Calculated properties

* ordered Hf₀.₀₆₂₅Ti₀.₉₃₇₅N (space group Im3̄m): r2SCAN G-modulus 199 GPa, Young's modulus (Y) 487 GPa
* Ac₄GeTe₃ (space group Cmmm): PBEsol G-modulus 28 GPa, Young's modulus (Y) 71 GPa
* fresnoite-type Rb₂V₃O₈: r²SCAN+U G-modulus 21 GPa, Young's modulus (Y) 55 GPa
* cubic antiperovskite Ca3GeO (space group Pm-3m): r2SCAN G-modulus 56 GPa, Young's modulus (Y) 130 GPa
* SrCaU₂O₈ (space group R3̄m): r2SCAN G-modulus 61 GPa, Young's modulus (Y) 162 GPa
* CoPd₂Te₂ (space group Ibam): r2SCAN G-modulus 41 GPa, Young's modulus (Y) 108 GPa
* Mg₃In₅ (space group I4/mmm): r2SCAN G-modulus 15 GPa, Young's modulus (Y) 42 GPa
* CaAcIn (space group P6₃/mmc): PBEsol G-modulus 21 GPa, Young's modulus (Y) 54 GPa
* Cd₂SnAs₄ (space group Pnma): r2SCAN G-modulus 20 GPa, Young's modulus (Y) 54 GPa
* SrCa(O2)2 (space group C2): r²SCAN+rVV10 G-modulus 39 GPa, Young's modulus (Y) 101 GPa
* Gd₄O₄Se₃ (space group Amm2): r2SCAN G-modulus 35 GPa, Young's modulus (Y) 94 GPa
* K2Pt3O8 (space group C2/m): r2SCAN G-modulus 30 GPa, Young's modulus (Y) 79 GPa
* Ni(OH)F (space group R3m): r²SCAN+U+rVV10 G-modulus 21 GPa, Young's modulus (Y) 58 GPa
* NaSn2Se3 (space group Immm): r²SCAN+rVV10 G-modulus 25 GPa, Young's modulus (Y) 64 GPa
* MnCo₃Ga₄ (space group P4/mmm): r2SCAN G-modulus 70 GPa, Young's modulus (Y) 183 GPa
* Ca3Ni3(AsO4)4 (space group P21/c): r²SCAN+U G-modulus 35 GPa, Young's modulus (Y) 89 GPa
* In4SeS5 (space group Imma): r2SCAN G-modulus 23 GPa, Young's modulus (Y) 60 GPa
* LiYS2 (space group R-3m): r²SCAN+rVV10 G-modulus 33 GPa, Young's modulus (Y) 83 GPa
* ZrTaN₃ (space group Pnma): r2SCAN G-modulus 150 GPa, Young's modulus (Y) 382 GPa
* RbPt₄Si₄ (space group I4/m): r2SCAN G-modulus 61 GPa, Young's modulus (Y) 159 GPa
* Hf₂Co₃Ni₄ (space group C2/m): r2SCAN G-modulus 82 GPa, Young's modulus (Y) 216 GPa
* Sr₂NiGe₃ (space group Fmmm): r2SCAN G-modulus 42 GPa, Young's modulus (Y) 103 GPa
* Gd₂Al₃Si₄ (space group Cmce): r2SCAN G-modulus 53 GPa, Young's modulus (Y) 133 GPa
* Ba₃In₂ (space group C2/c): r²SCAN+rVV10 G-modulus 10 GPa, Young's modulus (Y) 26 GPa
* pyrochlore Pr₂Zr₂O₇: r2SCAN G-modulus 93 GPa, Young's modulus (Y) 236 GPa
* AuHf₆Mo₁₁O₄₈ (space group P1): r²SCAN+rVV10 G-modulus 22 GPa, Young's modulus (Y) 56 GPa
* MnFe₆Ge₆ (space group P6/mmm): r2SCAN G-modulus 73 GPa, Young's modulus (Y) 182 GPa
* ZrFeP (space group Pnma): r²SCAN+rVV10 G-modulus 105 GPa, Young's modulus (Y) 259 GPa
* D019 ZrNi3 (space group P63/mmc): r2SCAN G-modulus 78 GPa, Young's modulus (Y) 205 GPa
* Sc₇Ag₂Te₂ (space group Imm2): r²SCAN+rVV10 G-modulus 35 GPa, Young's modulus (Y) 90 GPa
* Ir3Sn4 (space group Pnma): r2SCAN G-modulus 59 GPa, Young's modulus (Y) 156 GPa
* Ag₁₆Hg₇PdGe₈O₃₂ (space group P1): r2SCAN G-modulus 15 GPa, Young's modulus (Y) 43 GPa